crystal; symmetry; case; method; result; lab value
MgHgGe2As4; I-4; -; r2SCAN meta-GGA; "density 5.567 g/cm³; mean distance to the nearest neighbour 2.490 Å; lattice constant a 5.962 Å; lattice constant c 11.24 Å; mean distance from the Ge site to its 4 nearest neighbours 2.444 Å"; -
face-centered cubic argon; -; -; HSE06+D3; density 1.558 g/cm³; density = 1.623 g/cm³ (fcc, at triple point)
tetragonal Y2PdMn3Ga4; P-4m2, no. 115; -; r2SCAN meta-GGA; "density 6.493 g/cm³; mean distance to the nearest neighbour 2.632 Å; lattice constant a 4.177 Å; lattice constant c 10.67 Å; mean distance from the Mn site to its first shell of neighbours 2.520 Å"; -
K3Tl3H4F2; C2; -; r2SCAN meta-GGA; "density 4.949 g/cm³; mean distance to the nearest neighbour 2.335 Å; lattice constant a 6.632 Å; lattice constant b 11.95 Å; lattice constant c 6.599 Å; β of the conventional cell 97.56 °"; -
Ga2S2Te; Immm; -; r2SCAN meta-GGA; "density 4.787 g/cm³; mean distance to the nearest neighbour 2.449 Å; lattice constant a 3.579 Å; lattice constant b 5.262 Å; mean distance from the Ga site to its 6 nearest neighbours 2.607 Å"; -
tetragonal Ir2Co3; I4/mmm, no. 139; -; DFT (PBEsol); "density 15.55 g/cm³; mean distance to the nearest neighbour 2.491 Å; lattice constant a 2.636 Å; lattice constant c 17.25 Å; mean distance from the Ir site to its 12 nearest neighbours 2.633 Å"; -
tetragonal Ca2AuGaSe4; I-42m, no. 121; -; r2SCAN meta-GGA; "density 4.646 g/cm³; mean distance to the nearest neighbour 2.556 Å; lattice constant a 6.211 Å; lattice constant c 12.28 Å; mean distance from the Ca site to its 4 nearest neighbours 2.815 Å"; -
orthorhombic Hf2ZnO; Cmcm, no. 63; -; r2SCAN meta-GGA; "density 12.21 g/cm³; mean distance to the nearest neighbour 2.308 Å; lattice constant a 3.166 Å; lattice constant b 17.52 Å; lattice constant c 4.298 Å; mean distance from the Hf site to its first shell of neighbours 2.284 Å"; -
orthorhombic Ge3Pb5; Fmm2, no. 42; -; r2SCAN meta-GGA; "density 7.617 g/cm³; mean distance to the nearest neighbour 2.673 Å; lattice constant a 8.902 Å; lattice constant b 9.213 Å; lattice constant c 13.33 Å; mean distance from the Pb site to its 4 nearest neighbours 2.898 Å"; -
YCuCoP2; I-4m2; -; DFT (PBEsol); "density 6.537 g/cm³; mean distance to the nearest neighbour 2.400 Å; lattice constant a 3.813 Å; lattice constant c 9.550 Å; mean distance from the Y site to its 16 nearest neighbours 2.996 Å"; -
elpasolite cesium sodium scandium chloride; -; +2% biaxial strain in the (001) plane; HSE06 hybrid DFT; "density 2.965 g/cm³; mean distance to the nearest neighbour 2.778 Å; shortest distance from Sc to its first shell of neighbours 2.487 Å; longest distance from Sc to its first shell of neighbours 2.509 Å; strain normal to the (001) plane -1.175 %"; -
Nb2Ta5; R-3m; -; r2SCAN meta-GGA; "density 14.32 g/cm³; mean distance to the nearest neighbour 2.843 Å; lattice constant a 4.674 Å; lattice constant c 20.05 Å; mean distance from the Ta site to its 8 nearest neighbours 2.864 Å"; -